Computed values

r2SCAN with half a core hole predicts that an O atom (neighbours Zn at 1.95 Å (which has 4 O), In at 2.09 Å (6 O), Zn at 2.18 Å (5 O), In at 2.19 Å (5 O)) in a-InZnO (In:Zn = 1:2) (defect-free, melt-quenched sample 4, broadened by 1 eV, energy scale aligned to the experimental peak of ZnO) (remark: not checked against measurements; a learned potential made the glass) has an O K-edge σ_abs at peak 1 of 3 of 0.89 Mb, a cross section at the 2nd of 3 maxima in the O K-edge NEXAFS of 0.97 Mb and an O K-edge absorption cross section at the 3rd of 3 peaks of 0.41 Mb.

HSE predicts that interstitial oxygen near the interface between amorphous Al2O3 and the underlying amorphous SiO2 (distance to interface 2 = 0.1 Å, in a-SiO2, local coordination 1 Al + 1 O at q = +1, 3 Al at q = -2) (remark: one site in one model; not converged with the cell's size; this method missed its lab check; includes rebonding) has a Franck–Condon (vertical) transition level from charge +1 to 0, above Ev of a-Al2O3 of 3.92 eV, a relaxation energy after the vertical transition from charge +1 to 0 of 2.44 eV and a mass-weighted distortion ΔQ (+1/0) of 7.7 amu^½ Å.

rev-vdW-DF2 gives a 5-atom Nb cluster on α-cristobalite SiO2(101) with 4.9 single silanols per nm² (lowest form found, unreacted with the surface) (remark: the same calculation in r2SCAN+rVV10 missed its lab check; may include a change of the surface itself; rests on an intact structure that is metastable against reacting with the surface) a per-atom dissociation energy of the supported cluster into isolated adatoms of 3.57 eV, a dissociation energy for loss of one atom as an isolated adatom of 5.12 eV, a ΔE per atom relative to bulk metal of 2.73 eV and an energy required to break up into separate 3- and 2-atom clusters on the surface of 4.91 eV.

r²SCAN predicts that a pair of substitutional zinc (replacing copper) and interstitial hydrogen atoms in copper (Fm-3m, cubic) (cell with 108 lattice sites, defect–defect distance 2.03 Å, 4 bridging host atoms, H 5-fold coordinated to Cu) has an excess relaxation volume of the pair over the two separated defects combined of 0.1 Å3, a max. displacement of a matrix atom of 0.08 Å, a q_Bader(Zn) of 0.32 e, a minimum Zn-Cu distance of 2.50 Å, a distance of the zinc atom from its nominal lattice position of 0.09 Å and a q_Bader(H) of -0.29 e.

optB86b-vdW predicts that a parallel-oriented InS-on-SnSe2 heterobilayer (GaSe-type InS), AbC-AbbA (stacking order: bottom → top, anions: uppercase, in-plane lattices: strained to match) (remark: not checked against measurements) has an E_VBM − E_vac (top side) of -6.156 eV and a conduction band minimum relative to the top vacuum level of -5.413 eV.

r²SCAN gives gallium oxide (R-3c, rhombohedral) (α-Al2O3 structure type, tensile axis ∥ [0001], other σij = 0) a stored elastic energy at 1% elongation of 0.9 meV/atom, a stored elastic energy at 2.5% elongation of 5.7 meV/atom, a stored elastic energy at 5% elongation of 22.9 meV/atom, a stored elastic energy at 7.5% elongation of 50.9 meV/atom and a stored elastic energy at 10% elongation of 89.2 meV/atom.

r2SCAN ΔSCF on r2SCAN+rVV10 geometries gives a surface Ti atom (bonded to 5 O, and to N of the adsorbate; 0.8 Å below the adsorbate-free surface's top heavy atom) beside intact adsorbed aniline on TiO2(101) (anatase, clean surface) (θ = 0.86 nm⁻²) (remark: its calibration, in a metal, may not carry over; less sure, as electrons probably drifted into a level that the hole pulls down; less sure for a transition metal in a compound) an EB(Ti 2p3/2) (adsorbate-free surface E_vac = 0, calibrated to one experimental line) of 463.23 eV.

HSE06 on r2SCAN geometries predicts that an O atom (bonded to 2 In and 1 Ga at 1.84 to 2.21 Å) in a-InGaO (In:Ga = 2:1) (quenched, defect-free, sample ID 5) (remark: such values missed their lab check; a learned potential made the glass) has a nuclear quadrupole coupling constant C_Q of ¹⁷O of 5.66 MHz.

PBEsol + non-self-consistent spin-orbit coupling on rescaled r2SCAN geometries gives Al3Os2 (I4/mmm, tetragonal) a DOS_bulk(EF) of 0.395 states/(eV atom).

r2SCAN-D4//rev-vdW-DF2 predicts that gaseous Ti2(thd)2(OiPr)6 in the saturated vapor over solid Ti2(thd)2(OiPr)6 (molecular crystal, space group P-1, 1 formula unit per primitive cell, hypothetical packing copied from the Hf analogue, an ordered model of a disordered crystal) (remark: the same calculation in rev-vdW-DF2 missed its lab check on differences between like compounds; melting and decomposition are ignored; this method overstates metal-organics' vapor pressures, on average over tenfold; a very soft mode may overstate the entropy and pressure) has a vapor mole fraction yi at P_sat = 1 Torr of 0.00019.

r2SCAN+rVV10//rev-vdW-DF2 gives the reaction Si3H8* → SiH3SiH2SiH2* + H* on Si-terminated CoSi2(111) precovered with 3.4 (EtCp) per nm² (1.49 nm² cell) (remark: the same calculation in rev-vdW-DF2 missed its lab check on clean surfaces' barriers; the layer has a lower arrangement that the search missed; the barrier may be too high, as the path starts above the reactants' lowest state) a forward activation barrier from the adsorbed reactant of 1.66 eV and a TS energy vs. gas-phase reactant of 1.23 eV.

ωB97M-V/SMD//B3LYP-D4 with 12 explicit outer waters predicts that the solution-phase equilibrium [Ce(C6H6O7)(H2O)6]⁺ ⇄ [Ce(C6H5O7)(H2O)6] + H⁺ (solvent: water) (ligand, in any protonation state: citrate) (remark: this method missed its lab check; the method's mean absolute error on like measurements is 1.6 log units) has a pK_a at 25 °C of 3.8 and a standard molar Gibbs energy of reaction at 25 °C of 21.5 kJ/mol.

GGA-PBEsol gives the RuO2(110)-supported Pd_6 cluster (bare support) (minimum-energy configuration found, non-reacted with the surface) (remark: the same calculation in r2SCAN+rVV10 missed its lab check; the slab's magnetism may be an artefact) a per-atom dissociation energy of the supported cluster into isolated adatoms of 0.90 eV, a dissociation energy for loss of one atom as an isolated adatom of 0.67 eV, a ΔE per atom relative to bulk metal of 1.04 eV, an energy released per atom on forming the adsorbed cluster from free gas-phase atoms (positive if exothermic) of 3.41 eV, an energy required to break up into separate 4- and 2-atom clusters on the surface of 1.42 eV and an energy required to break up into separate 3- and 3-atom clusters on the surface of 1.90 eV.

PBE0-D3(BJ)//ωB97X-D3(BJ) gives the gas-phase ion-pair formation e⁻ + SnMe(NMe2)2 → SnMe(NMe2)⁻ + NMe2⁺ (rearranged) + e⁻ (remark: not checked against measurements) a thermodynamic threshold (T = 0 K) of 6.42 eV.

RPBE//r2SCAN+rVV10 predicts that the ligand transfer F* + Al(NMe2)3 → NMe2* + AlF(NMe2)2, which hands NMe2 to the added Al atom (originally bonded to 5 F) on α-AlF3(01-12) with one extra AlF3 formula unit (1.92 nm^2 surface supercell) (remark: r2SCAN+rVV10 missed its lab check on barriers; a lower path may exist; no saddle was found; the barrier may be largely the molecule's release from another site; the product has a lower form) has an activation energy Ea, referenced to the adsorbed state of 0.35 eV.

r2SCAN+rVV10 gives (0001)-oriented wurtzite Al0.67Sc0.33N between short-circuited titanium-terminated TiN(111) electrodes (8 cation planes thick, ordered alloy with zigzag chains of the rarer cation, rock-salt TiN strained to fit the film, abrupt single-domain model, polarized from bottom to top, with one added H atom in the top electrode, one per 55 Å², neutral cell, planes counted from the interface that the polarization points away from) (remark: not checked against measurements; the electrode is strained by up to 5.6%) an average atoms-in-molecules (AIM) charge per cation in cation layer 1 of 2.15 e, an average atoms-in-molecules (AIM) charge per cation in cation layer 2 of 2.23 e, an average atoms-in-molecules (AIM) charge per cation in cation layer 3 of 2.23 e, an average atoms-in-molecules (AIM) charge per cation in cation layer 4 of 2.23 e, an average atoms-in-molecules (AIM) charge per cation in cation layer 5 of 2.23 e and an average atoms-in-molecules (AIM) charge per cation in cation layer 6 of 2.23 e.

r2SCAN+rVV10 + harmonic transition-state theory on rescaled r2SCAN geometries and vibrations predicts that P interstitial migration in AlTiN2 (I4_1/amd, tetragonal) (ground state P_N with the N atom pushed out, slow axis [001]) (remark: not checked against measurements; the small cell strains the interstitial, raising its energy; the small cell strains the saddle, raising its energy; one saddle of the network is mostly a move of host atoms, with an assumed prefactor; most of the impurity would be trapped at vacancies, so a measured diffusivity would be lower) has a log₁₀[D(100 °C)/(m² s⁻¹)] of -38.3, a log₁₀[D(400 °C)/(m² s⁻¹)] of -24.2, a log₁₀[D(800 °C)/(m² s⁻¹)] of -17.7, an activation energy for diffusion from the Arrhenius slope at 400 °C of 2.34 eV and a common logarithm of the diffusion frequency factor D₀ in m²/s at 400 °C of -6.7.

LAK with a full core hole on r2SCAN geometries predicts that an O atom (neighbours Ga at 1.93 Å (which has 4 O), In at 2.18 Å (6 O), In at 2.26 Å (4 O), In at 2.27 Å (6 O); 2.56 Å from the defect) at an O vacancy (charge 0; the missing O was bonded to 2 In and 1 Ga; nearest metals In at 1.5 Å, In at 1.8 Å, Ga at 2.2 Å, In at 3.6 Å and Ga at 3.7 Å) in amorphous In-Ga-Zn-O (In:Ga:Zn = 3:2:1) (broadened by 1 eV, energy scale aligned to the experimental peak of ZnO) (remark: not checked against measurements; a learned potential made the glass; the structure isn't a minimum in HSE06) has an O K-edge σ_abs at peak 1 of 3 of 0.87 Mb, a cross section at the 2nd of 3 maxima in the O K-edge NEXAFS of 0.81 Mb and an O K-edge absorption cross section at the 3rd of 3 peaks of 0.43 Mb.

B3LYP-D4/C-PCM gives the second transition state in the aqueous cleavage of the B-N bond of B(NH2)2-NHB(NH2)2 (a cluster model of boron nitride) by HF (3 further explicit waters, etchant at 1 mol/L, associative path; at this point: H transfer) a d(B–N) for the bond to the leaving group of 1.555 Å and an abs(ν_imag) of 963 cm-1.

HSE predicts that the C interstitial (C_i) in CdMg3Te4 (P-43m, cubic) (atomically ordered alloy) (remark: a lower state may be missing; this method missed its lab check on levels) has a zero-phonon line energy E_ZPL for capture of an electron by the defect with charge +1 of 1.82 eV and a relaxation energy for electron capture in charge state +1 of 1.78 eV.

r2SCAN+rVV10 gives the etch step *Al + *NH2 + HF(g) → *Al-F + NH3(g) (HF turning NH2 into NH3; once the site has reacted with 1 HF) on AlN(10-10) with all outermost Al and N atoms singly capped by F and H respectively (supercell cross-section 0.93 nm²) (remark: not checked against measurements; a higher saddle may lie on the way; the saddle covers only a later part of the step; the saddle covers only part of the step) an E(TS) − E(adsorbed products) of 1.72 eV.

r²SCAN gives a Ti dopant on a Hf site (Ti_Hf) in HZO (Pc, monoclinic) (total spin moment of 0 μB in the 0 charge state and 1 μB in the -1 charge state) (remark: the host also self-traps holes; such values missed their lab check) an emission FWHM at 0 K for hole capture in charge state -1 of 0.52 eV.

ωB97M-V/SMD//B3LYP-D4 with no outer waters gives aqueous [Sr(C2H4NO2)(OH)(H2O)6] (distorted dodecahedral, singlet, ligand bound by 1 carboxyl O; ligand, in any protonation state: glycinate) a net atomic charge of strontium from intrinsic atomic orbitals of 1.79 e, a net IAO partial charge on the bound glycinate of -0.73 e, a mean IAO charge of the aqua ligands of -0.06 e, an IAO partial charge of the OH ligand of -0.72 e and an intrinsic atomic orbital (IAO) charge of the most positive hydrogen of 0.424 e.

HSE06 on r2SCAN+rVV10 geometries predicts that polar orthorhombic (Pca21) HfO2 with Mg on 3.12% of the cation sites and compensating vacancies on 1.56% of the O sites ((001) film at +2% biaxial strain, one quasi-random Hf31MgO63 cell, lowest unconstrained path found for polarization reversal in 32 formula units) (remark: not checked against measurements; the path passes a structure below both polar states; its saddle is one of uniform reversal) has a polarisation switching barrier of 13.5 meV per formula unit.